DFT results

amorphous-phase InGaZnO<sub>4</sub>, O atom (bonded to 1 In, 1 Ga and 1 Zn; 3.27 Å from the defect) at an O vacancy (charge +2; the missing O was bonded to 2 In and 1 Ga; nearest metals In at 2.3 Å, Ga at 2.9 Å, In at 3.0 Å, Ga at 3.7 Å and Ga at 3.8 Å) | DFT (r2SCAN) (remark: such values missed their lab check; a learned potential made the glass) | ¹⁷O quadrupolar coupling constant C_Q 4.78 MHz | EFG asymmetry parameter η 0.66
amorphous In-Ga-Zn oxide (In:Ga:Zn = 1:3:2), O atom (bonded to 2 Ga and 1 Zn at 1.81 to 2.04 Å), defect-free, quenched sample 5 | LAK on r²SCAN geometries (remark: such values missed their lab check; a learned potential made the glass) | ¹⁷O quadrupolar coupling constant C_Q -4.66 MHz
amorphous indium gallium zinc oxide with an atomic ratio of In:Ga:Zn = 1:1:2, O atom (bonded to 1 In and 3 Zn; 3.58 Å from the defect) at interstitial H (charge -1; as H on metal; nearest metals Zn at 1.7 Å, In at 1.9 Å, Zn at 2.3 Å, Zn at 2.9 Å and Ga at 3.1 Å) | LAK on r²SCAN geometries (remark: such values missed their lab check; a learned potential made the glass; usually not the lowest form at this charge; includes a lasting rearrangement of the glass) | ¹⁷O quadrupolar coupling constant C_Q 0.86 MHz
amorphous indium gallium oxide with an atomic In:Ga ratio of 1:5, O atom (bonded to 3 Ga at 1.86 to 1.90 Å), defect-free, quenched sample 2 | LAK on r²SCAN geometries (remark: such values missed their lab check; a learned potential made the glass) | ¹⁷O quadrupolar coupling constant C_Q 4.46 MHz
amorphous indium gallium zinc oxide with an atomic ratio of In:Ga:Zn = 2:2:1, O atom (bonded to 1 In, 1 Ga and 1 Zn at 1.86 to 2.14 Å), defect-free, quenched sample 2 | HSE06 on r²SCAN geometries (remark: such values missed their lab check; a learned potential made the glass) | ¹⁷O quadrupolar coupling constant C_Q 4.82 MHz
amorphous indium gallium zinc oxide with an atomic ratio of In:Ga:Zn = 5:1:3, O atom (bonded to 3 In; 3.02 Å from the defect) at interstitial H (charge -1; as H on metal; nearest metals Zn at 1.7 Å, In at 1.7 Å, Zn at 2.5 Å, In at 3.1 Å and In at 3.3 Å) | DFT (r2SCAN) (remark: such values missed their lab check; a learned potential made the glass; usually not the lowest form at this charge) | ¹⁷O quadrupolar coupling constant C_Q 4.23 MHz | EFG asymmetry parameter η 0.50
amorphous indium gallium zinc oxide with an atomic ratio of In:Ga:Zn = 5:1:6, O atom (bonded to 1 In and 3 Zn at 1.93 to 2.08 Å), defect-free, quenched sample 4 | LAK on r²SCAN geometries (remark: such values missed their lab check; a learned potential made the glass) | ¹⁷O quadrupolar coupling constant C_Q -2.46 MHz
amorphous-phase Ga<sub>2</sub>O<sub>3</sub>, O atom (bonded to 3 Ga; 2.29 Å from the defect) at an O vacancy holding one H (charge +1; as H on metal; the missing O was bonded to 3 Ga; nearest metals Ga at 1.8 Å, Ga at 1.9 Å, Ga at 2.4 Å, Ga at 3.3 Å and Ga at 3.6 Å) | HSE06 on r²SCAN geometries (remark: such values missed their lab check; a learned potential made the glass) | ¹⁷O quadrupolar coupling constant C_Q 6.26 MHz
amorphous indium zinc oxide with an atomic In:Zn ratio of 1:1, O atom (bonded to 3 In and 1 Zn; 3.41 Å from the defect) at interstitial H (charge +1; as a hydroxyl; nearest metals Zn at 2.3 Å, Zn at 2.5 Å, In at 2.6 Å, Zn at 2.9 Å and In at 2.9 Å) | DFT (r2SCAN) (remark: such values missed their lab check; a learned potential made the glass) | ¹⁷O quadrupolar coupling constant C_Q -2.02 MHz | EFG asymmetry parameter η 0.24
amorphous Ga-Zn oxide (Ga:Zn = 1:1), O atom (bonded to 1 Ga and 3 Zn; to 1 Ga and 2 Zn without the defect; 3.81 Å from the defect) at an O vacancy holding one H (charge -1; as H on metal; the missing O was bonded to 2 Ga and 2 Zn; nearest metals Ga at 1.3 Å, Zn at 1.8 Å, Zn at 2.1 Å, Zn at 3.2 Å and Zn at 3.4 Å) | HSE06 on r²SCAN geometries (remark: such values missed their lab check; a learned potential made the glass; metals trap two of the electrons, and in HSE06 such forms are almost never as stable as charge +1) | ¹⁷O quadrupolar coupling constant C_Q 2.23 MHz
amorphous gallium zinc oxide with an atomic Ga:Zn ratio of 1:5, O atom (bonded to 3 Zn; 2.92 Å from the defect) at an O vacancy holding one H (charge -1; as H on metal; the missing O was bonded to 1 Ga and 2 Zn; nearest metals Zn at 1.8 Å, Zn at 2.1 Å, Zn at 2.7 Å, Zn at 2.7 Å and Ga at 2.9 Å) | LAK on r²SCAN geometries (remark: such values missed their lab check; a learned potential made the glass; metals trap two of the electrons, and in HSE06 such forms are almost never as stable as charge +1) | ¹⁷O quadrupolar coupling constant C_Q 2.78 MHz
amorphous indium gallium zinc oxide with an atomic ratio of In:Ga:Zn = 2:1:2, O atom (bonded to 2 In and 2 Zn; 3.25 Å from the defect) at an O vacancy (charge +2; the missing O was bonded to 1 Ga and 3 Zn; nearest metals Ga at 1.8 Å, Zn at 2.0 Å, Zn at 2.2 Å, Zn at 2.7 Å and In at 3.6 Å) | DFT (r2SCAN) (remark: such values missed their lab check; a learned potential made the glass) | ¹⁷O quadrupolar coupling constant C_Q -2.21 MHz | EFG asymmetry parameter η 0.77
amorphous indium gallium zinc oxide with an atomic ratio of In:Ga:Zn = 1:1:4, O atom (bonded to 3 In and 1 Zn; 2.92 Å from the defect) at an O vacancy (charge 0; the missing O was bonded to 4 Zn; nearest metals Zn at 1.5 Å, Zn at 1.8 Å, Zn at 1.9 Å, Zn at 3.2 Å and Zn at 3.3 Å) | HSE06 on r²SCAN geometries (remark: such values missed their lab check; a learned potential made the glass) | ¹⁷O quadrupolar coupling constant C_Q 3.37 MHz
amorphous In-Ga-Zn oxide (In:Ga:Zn = 3:1:2), O atom (neighbours Ga at 1.84 Å (which has 4 O), Zn at 1.95 Å (4 O), Ga at 1.96 Å (5 O); 2.96 Å from the defect) at an O vacancy (charge 0; the missing O was bonded to 1 In, 1 Ga and 2 Zn; nearest metals In at 1.4 Å, Zn at 1.8 Å, Zn at 2.6 Å, Ga at 3.0 Å and Ga at 3.6 Å) | DFT (r2SCAN) (remark: such values missed their lab check; a learned potential made the glass) | ¹⁷O quadrupolar coupling constant C_Q 6.06 MHz | EFG asymmetry parameter η 0.53
amorphous indium zinc oxide with an atomic In:Zn ratio of 1:3, O atom (bonded to 1 In and 2 Zn at 1.87 to 2.08 Å), defect-free, quenched sample 4 | LAK on r²SCAN geometries (remark: such values missed their lab check; a learned potential made the glass) | ¹⁷O quadrupolar coupling constant C_Q 3.37 MHz
amorphous gallium zinc oxide with an atomic Ga:Zn ratio of 5:1, O atom (bonded to 3 Ga; 3.80 Å from the defect) at interstitial H (charge -1; as H on metal; nearest metals Ga at 1.7 Å, Ga at 2.0 Å, Ga at 2.2 Å, Ga at 2.7 Å and Ga at 2.9 Å) | LAK on r²SCAN geometries (remark: such values missed their lab check; a learned potential made the glass; usually not the lowest form at this charge) | ¹⁷O quadrupolar coupling constant C_Q 5.29 MHz
amorphous In2O3, O atom (bonded to 4 In; 3.70 Å from the defect) at an O vacancy (charge 0; the missing O was bonded to 3 In; nearest metals In at 1.8 Å, In at 1.8 Å, In at 2.5 Å, In at 3.4 Å and In at 3.7 Å) | DFT (r2SCAN) (remark: such values missed their lab check; a learned potential made the glass; the sign means little, as η is near 1) | ¹⁷O quadrupolar coupling constant C_Q 2.00 MHz | EFG asymmetry parameter η 0.91
amorphous In-Zn oxide (In:Zn = 1:2), O atom (bonded to 2 In and 2 Zn; 3.23 Å from the defect) at an O vacancy holding one H (charge +1; as H on metal; the missing O was bonded to 4 In; nearest metals In at 1.9 Å, In at 2.2 Å, In at 2.5 Å, Zn at 2.9 Å and In at 2.9 Å) | HSE06 on r²SCAN geometries (remark: such values missed their lab check; a learned potential made the glass) | ¹⁷O quadrupolar coupling constant C_Q 2.36 MHz
amorphous indium gallium zinc oxide with an atomic ratio of In:Ga:Zn = 2:1:3, O atom (bonded to 1 Ga and 2 Zn; 3.12 Å from the defect) at an O vacancy (charge 0; the missing O was bonded to 2 In, 1 Ga and 1 Zn; nearest metals In at 1.9 Å, In at 2.2 Å, Ga at 2.4 Å, Zn at 3.0 Å and Zn at 3.4 Å) | HSE06 on r²SCAN geometries (remark: such values missed their lab check; a learned potential made the glass; includes a lasting rearrangement of the glass) | ¹⁷O quadrupolar coupling constant C_Q 3.10 MHz
amorphous indium gallium zinc oxide with an atomic ratio of In:Ga:Zn = 2:1:1, O atom (bonded to 2 In, 1 Ga and 1 Zn; to 1 In, 1 Ga and 1 Zn without the defect; 3.11 Å from the defect) at interstitial H (charge -1; as a hydroxyl; nearest metals In at 2.7 Å, In at 2.8 Å, In at 2.9 Å, Ga at 2.9 Å and Ga at 2.9 Å) | HSE06 on r²SCAN geometries (remark: such values missed their lab check; a learned potential made the glass; metals trap two of the electrons, and in HSE06 such forms are almost never as stable as charge +1; includes a lasting rearrangement of the glass) | ¹⁷O quadrupolar coupling constant C_Q -2.51 MHz